{"formula": "P21/c monoclinic phase of Hf0.75Zr0.25O2 with Al dopants at 6.25% of cation sites and charge-neutralizing O vacancies at 1.56% of sites", "case": "fully relaxed, single Hf23Zr7Al2O63 SQS", "xc": "r2SCAN+rVV10", "mean net Bader charge of Al [e]": 2.59, "mean net Bader charge of Hf [e]": 2.72, "mean net Bader charge of Zr [e]": 2.68, "mean net Bader charge of O [e]": -1.37}
{"formula": "rock salt AlN with Be on 16.7% of the cation sites and Sn on 16.7% of the cation sites", "case": "stress-free, one quasi-random Al32Be8Sn8N48 cell", "xc": "r2SCAN+rVV10", "mean net Bader charge of Al [e]": 2.54, "mean net Bader charge of Sn [e]": 2.27, "mean net Bader charge of Be [e]": 1.74, "mean net Bader charge of N [e]": -2.36}